PBEsol on r²SCAN geometries gives P interstitial in a-Ti₄₂C₁₇N₄₁ (relaxed from the largest voids, mean over sites) (remark: the same calculation in r2SCAN missed its lab check; a learned potential made the glass; some hops end in hardly any well; single hops understate the barrier to diffusion) a minimum single-hop barrier of 1.24 eV and an E_sol at the TS of the minimum-barrier hop (vs. bulk P) of 1.30 eV.
PBE0-D3(BJ)//ωB97X-D3(BJ) gives the gas-phase dissociative electron attachment e⁻ + InMe2(GeH3) → InMe(GeH3) + CH3⁻ (remark: not checked against measurements) a 0 K thermochemical threshold energy of 2.63 eV.
PBE0-D3(BJ)//ωB97X-D3(BJ) gives the CH₃C(O)OH···Si(O)(OSiH₃)₃ reactant complex on the gas-phase pathway to CH₂C(O)OH + Si(OH)(OSiH₃)₃ (doublet; second reactant: a molecular model of a non-bridging oxygen, which is an Si-O radical; surface modeled: silica) (remark: not checked against measurements) an enthalpy relative to the separated reactants at 298 K of -56.6 kJ/mol.
r²SCAN+rVV10 gives ZrCp2Me2 adsorbed on α-cristobalite SiO2(101) with 4.9 single silanols per nm² (coverage 0.61 per nm², intact) a nearest nonbonded approach of adsorbate C to surface H of 2.40 Å and a largest change in Zr-C bond length on adsorption of 0.013 Å.
r²SCAN+rVV10 gives 4H-SiC(0001), with one H on each top Si atom, after adsorbing 12.2 H per nm² (0.98 nm² cell) (remark: a rebuilt layer, which a real surface needn't reach; on the hexagonally stacked one of this polytype's two terraces) an average Bader charge before modification on lifted surface C bonded to 1 added H of -2.89 e, an average Bader atomic charge after the modification, for lifted surface C bonded to 1 of the added H of -1.49 e, a ⟨d(C–Si)⟩ before modification (unbroken back bonds, lifted surface C bound to 1 added H) of 1.879 Å and an average post-modification C–Si bond distance over the unbroken backbonds of lifted surface C coordinated to 1 added H of 1.875 Å.
harmonic transition-state theory on optB88-vdW//rev-vdW-DF2 gives the conversion of adsorbed CHCHCHCHCHO and adsorbed oxygen into adsorbed CHCHCHCCHO and adsorbed OH on Ir(111) (remark: the same calculation in rev-vdW-DF2 missed its lab check on barriers) a log10(kf/s⁻¹) at 200 °C, per site at unit coverages of 2.0, a log10(kf/s⁻¹) at 300 °C, per site at unit coverages of 4.0, a log10(kf/s⁻¹) at 400 °C, per site at unit coverages of 5.5 and a log10(k_rev/s⁻¹) at 300 °C, per site at unit coverages of 3.7.
r²SCAN-D4//ωB97X-D3(BJ) gives the gas-phase metathesis of RhCl(CO)₂ with SiH₃N(CH₃)₂ to form Rh(N(CH₃)₂)(CO)₂ and SiH₃Cl (remark: not checked against measurements) a ΔH_rxn at 298 K of 6.8 kJ/mol.
CCSD(T)//ωB97X-D3(BJ) gives the gas-phase dissociative ionization e⁻ + GaMe(NCO) → GaMe + NCO⁺ + 2 e⁻ (remark: not checked against measurements) a 0 K thermochemical threshold energy of 14.55 eV.
HSE06 on r²SCAN+rVV10 geometries gives the polar Pca2₁ phase of Hf₀.₅Zr₀.₅O₂ with 3.12 cat.% Sr and compensating vacancies on 1.56% of O sites (stress-free, one quasi-random Zr16Hf15SrO63 cell, uniform polarization reversal through the tetragonal structure) a theoretical band gap (at the transition state) of 5.4 eV.
r²SCAN+rVV10 predicts that the band of the bend of CH bonded to two C and Hf (mixed with the C-C stretch of CH bonded to two C and Hf; the 2nd highest in wavenumber of 5 such; 2 modes per cell) at the reacting site after the step N-H* + HfCp(NMe2)3 → N-Hf(C5H5)(NMe2)2* + HNMe2 on β-Si3N4(0001) with 6.0 NH2 and 6.0 NH per nm² (1.5 nm² cell) (remark: such values missed their lab check in r2SCAN+rVV10; the product may have lower forms) has a harmonic wave number of the lowest-energy mode in the band of 1075 cm-1 and a maximum harmonic wavenumber among the band's modes of 1081 cm-1.
ωB97M-V//ωB97X-D3(BJ) predicts that the OsBr⁺ + Br + 2e⁻ channel in electron ionization of gaseous OsBr₂ (remark: not checked against measurements; includes a large, rough spin-orbit shift) has a 0 K thermochemical threshold energy of 12.03 eV.
HSE06 on r²SCAN geometries predicts that an O atom (bonded to 2 In, 1 Ga and 1 Zn; 3.14 Å from the defect) at an O vacancy (charge 0; the missing O was bonded to 1 In and 2 Ga; nearest metals Ga at 1.6 Å, Ga at 1.8 Å, In at 2.3 Å, Zn at 2.9 Å and Zn at 3.0 Å) in amorphous InGaZnO₄ (a-InGaZnO₄) (remark: such values missed their lab check; a learned potential made the glass) has a ¹⁷O C_Q of -1.30 MHz.
r²SCAN+rVV10 predicts that a C atom (in C3H9Si; bonded to 3 H and Si; C-Si 1.92 Å) of reacted SiMe3Cl (split into C3H9Si (on Ta) and Cl (on Ta)) on adsorbate-free cubic-phase TaN(100) with structural distortion (coverage 0.65 per nm²) (remark: the thin slab distorts; the surface is metastable, as it has a lower form; other products may be lower) has a shortest C–H bond length of 1.09 Å, a length of the longest carbon–hydrogen bond of 1.11 Å and a height above the topmost non-hydrogen atom of the adsorbate-free surface of 2.2 Å.
hybrid DFT (HSE06) gives substitutional point defect I_N in an unsupported h-BN monolayer (remark: the conduction band edge is a weakly bound state; such values missed their lab check) a (2+/1+) thermodynamic transition level below the conduction band edge of 6.21 eV, a (1+/0) thermodynamic transition level below the conduction band edge of 5.45 eV and a (0/1−) thermodynamic transition level below the conduction band edge of 0.44 eV.
B3LYP-D4/C-PCM gives the first transition state in GaAs hydrolysis in liquid water, modeled as Ga-As bond breaking in the Ga(OH)₂(H₂O)-AsH₂ cluster (4 further explicit waters, in pure water, hydrolysis; at this point: H transfer) a r(Ga–As_leaving) of 2.449 Å and a magnitude of the unstable-mode frequency of 1011 cm-1.
r²SCAN+rVV10//rev-vdW-DF2 gives the reaction CH3CHCH* → CH3CCH* + H* on Rh(111) (remark: not checked against measurements; the slab's lower magnetic state isn't used) a ΔE of reaction with adsorbates at infinite separation of -0.50 eV.